First-principles data

According to r²SCAN, ordered LiSr1.5Ca0.5YMg5N6 (P3m1) has a calculated band gap E_g of 1.05 eV.
According to HSE, Ac2 Au1 Rb3 S4 (P21/m) has a calculated band gap E_g of 1.37 eV.
According to HSE, Cs3VO3(O2) (Cm) has a calculated band gap E_g of 4.42 eV.
At the r2SCANh level, Cu12 Ge5 Pb1 S24 Zn6 (C2) shows a calculated band gap E_g of 1.01 eV.
According to r2SCAN+rVV10, Ge1 Li10 Se12 Si4 Te4 Zn1 (C2) has a calculated band gap E_g of 1.91 eV.
At the HSE level, Br1 Mg2 P1 (Pna21) shows a calculated band gap E_g of 2.81 eV.
At the HSE level, Al3 C3 La1 (Pnma) shows a calculated band gap E_g of 0.45 eV.
At the HSE level, ordered Ga0.5Al0.5Sb (I-42d) shows a calculated band gap E_g of 1.40 eV.